First-principles data

Crystal & Case & Functional & Remark & Result \\
\hline
clean α-Al$_2$O$_3$(0001) & O atom (in C11H10Co2O5; bonded to C; one of 5 alike) of the adsorbed product of the step CCTBA → CO* + C11H10Co2O5* (CCTBA dissociates at its Co-C bond), coverage 0.73 per nm² & r2SCAN ΔSCF on r2SCAN+rVV10 geometries & not checked against measurements; the product may have lower forms & initial-state part of the O 1s shift (relative to O bonded to C in gaseous CCTBA) -0.28 eV \\
clean monoclinic HfO$_2$($\bar{1}$11) slab & O atom (in C12H10Co2O6; bonded to C, and to Hf of the surface; O-C 1.25 Å, O-surface Hf 2.14 Å) of reacted dicobalt hexacarbonyl tert-butylacetylene (rearranged), coverage 0.76 per nm² & r2SCAN ΔSCF on r2SCAN+rVV10 geometries & its lab check passed, but had no case like this; other products may be lower & initial-state contribution to the substrate-referenced oxygen 1s binding-energy shift 1.36 eV \\
α-cristobalite SiO2(101) with 4.9 single silanols per nm² & O atom (in C9H17N2O3Zr; bonded to 2 O) of the adsorbed product of the step O-Zr(C5H5)(NMe2)2* + O3 → O-Zr(NMe2)2(C5H5O3)* (earlier: ZrCp(NMe2)3 binds at O-H and loses NMe2 as HNMe2), coverage 0.61 per nm² & r2SCAN ΔSCF on r2SCAN+rVV10 geometries & not checked against measurements; the product may have lower forms & initial-state part of the O 1s shift (relative to O bonded to 2 O in gaseous O3) -4.21 eV \\
bare β-Ga$_2$O$_3$ (010) surface & O atom (bonded to C; O-C 1.13 Å) of intact adsorbed Mo(CO)6, coverage 0.73 per nm² & r2SCAN ΔSCF on r2SCAN+rVV10 geometries & its lab check passed, but had no case like this; the surface is metastable, as it has a lower form & initial-state contribution to the substrate-referenced oxygen 1s binding-energy shift 3.66 eV \\
β-Si3N4(0001) with 6.0 Si-H and 6.0 NH per nm² & O atom (bonded to N of the surface) of reacted O3 (split into OH (with H from the slab, on Si), O (on Si) and O (on N)), coverage 0.67 per nm² & r2SCAN ΔSCF on r2SCAN+rVV10 geometries & not checked against measurements; other products may be lower & initial-state O 1s CLS vs O bonded to O in O$_3$(g) -1.46 eV \\